At the rev-vdW-DF2//r2SCAN+rVV10 level, the etch step (*CH2)SiF3 + HF(g) → *CH3 + SiF4(g) (HF breaking the last Si-C back bond) on α-cristobalite SiO₂(101) surface with 4.9 single silanols/nm² (simulation cell of 1.63 nm²) (remark: not checked against measurements) shows an energy of adsorption before reaction (negative = favourable) of -0.57 eV, a ΔE (separated reactants → separated products) of -1.00 eV, a reaction energy before product desorption (relative to isolated reactants) of -1.15 eV and an E_des of the gaseous product of 0.15 eV.

According to RPBE on rescaled r2SCAN geometries, a single C atom inserted into amorphous Ti₃₅Si₂₂N₄₃ (ensemble average over cells, no zero-point contribution) (remark: not checked against measurements; a most stable site has a host atom moved to another place, and a lower one may have been missed; a site's energy may be too low, if the glass itself settled; a cell of the glass isn't fully settled; a learned potential made the glass) has a solution energy at the most stable site per atom, relative to diamond of -0.21 eV.

At the RPBE ΔSCF on r2SCAN+rVV10 geometries level, a surface Ta atom (bonded to 4 N, and to C of the adsorbate; 0.7 Å below the adsorbate-free surface's top heavy atom; one of 2 alike) beside reacted CF2 (split into C (on N and Ta) and 2 × F (on Ta)) on structurally distorted (100)-oriented cubic TaN with a bare surface (surface coverage 0.65 nm⁻²) (remark: its lab check passed, but had no case like this; the thin slab distorts; the surface is metastable, as it has a lower form; the slab is probably too thin, so it may be 0.4 eV off; other products may be lower) shows a tantalum 4f7/2 core-electron binding energy shift (ΔCEBE) from the same level in the substrate of -0.43 eV.

According to TASK on r2SCAN geometries, Zn₂SnO₄ (P₄₁₂₂) with W/(W+Zn) = 3.12% (7.7×10²⁰ cm⁻³) (ordered neutral dopants, site CN = 6 (O neighbors), undoped-host lattice (r2SCAN), site sym. 2, w/o SOC) (remark: the same calculation in HSE06 missed its lab check) has a computed Δ(E_C − E_V) on doping for the host-like band edges of -0.012 eV.

At the transition-state theory on PBEsol with r2SCAN+rVV10's prefactor level, a single Co adatom on the Ta(110) surface alloy with 25 at.% Ir in the outermost layer (remark: not checked against measurements; the added element's arrangement is assumed; the prefactor is assumed, and may be tenfold off) shows an adatom-surface atom exchange rate per path at 25 °C of 82 s⁻¹, an adatom-surface atom exchange rate per path at 100 °C of 12000 s⁻¹, an adatom-surface atom exchange rate per path at 250 °C of 3.5e+06 s⁻¹ and an adatom-surface atom exchange rate per path at 400 °C of 8.2e+07 s⁻¹.

According to HSE06 on r2SCAN geometries, an O atom (of a hydroxyl; neighbours Zn at 2.04 Å (which has 5 O), Zn at 2.06 Å (4 O), In at 2.21 Å (5 O); H at 0.984 Å; 0.98 Å from the defect) at two interstitial H from a split H2 (charge 0; as one H on metal and a hydroxyl; the metals nearest to either H are Zn at 1.7 Å, In at 2.1 Å, Zn at 2.5 Å, Zn at 2.5 Å and In at 2.7 Å) in non-crystalline InGaZnO₄ formed by cooling at 270 kelvin per picosecond (remark: such values missed their lab check; a learned potential made the glass) has a ¹⁷O QCC (C_Q) of -4.86 MHz and an asymmetry parameter η of the electric field gradient tensor of 0.28.

According to harmonic transition-state theory on optB88-vdW//rev-vdW-DF2, the reaction Ir(C2H4)2(Cp)* → Ir(C2H4)(Cp)* + C2H4* on Ir(111) precovered with 1.2 (Cp) per nm² (in-plane cell area 1.61 nm²) (remark: the same calculation in rev-vdW-DF2 missed its lab check on clean surfaces' barriers; no saddle was found on the path; may be too fast, as any rise to the separated fragments isn't counted) has a 200 °C forward rate constant, log10(k/s⁻¹) of -0.2, a 300 °C forward rate constant, log10(k/s⁻¹) of 2.7, a 400 °C forward rate constant, log10(k/s⁻¹) of 4.7 and a log10 of the reactive sticking coefficient at 300 °C, neglecting site blocking by the layer of -6.1.

According to DFT-HSE06, Tc on the Si site in 4H-SiC (4H polytype, charge +1, spin 1, on the quasi-cubic site of Si, about C3v symmetry, nucleus: C with 3 Si at 1.90 Å and 1 Tc at 1.99 Å, 1.99 Å from the atom with the most spin) has an isotropic ¹³C hyperfine coupling constant of -13.6 MHz, a ¹³C anisotropic hyperfine parameter b (A∥ = a + 2b) of -1.15 MHz, a Voronoi atomic spin population ρ of 0.033 electrons, a l = 0 projected spin population in the atom's PAW sphere of -0.004 electrons and a spin-up minus spin-down p occupation in the atom's PAW sphere of -0.003 electrons.